- am-InGaZnO₄, O atom (bonded to 1 In and 2 Ga; 2.82 Å from the defect) at an O vacancy holding one H (charge +1; as H on metal; the missing O was bonded to 3 In and 1 Zn; nearest metals Zn at 2.1 Å, In at 2.1 Å, In at 2.6 Å, In at 2.8 Å and Ga at 3.0 Å): LAK on r2SCAN geometries (remark: such values missed their lab check; a learned potential made the glass; the structure isn't a minimum in HSE06) nuclear quadrupole coupling constant C_Q of ¹⁷O 5.10 MHz
- amorphous SiO2, reaction Si-O + NH3 → Si-NH2 + H-O of one molecule with one Si-O bond, at one 1.65 Å bond picked for a low transition state and for a low product, with the attacked Si bonded to 4 O, and the leaving O to 2 Si at an angle of 157° to the bond: rev-vdW-DF2 on r2SCAN+rVV10 geometries (remark: not checked against measurements; a learned potential made the glass) relative energy ΔE of the reactant complex (free gas + empty glass = 0) -0.21 eV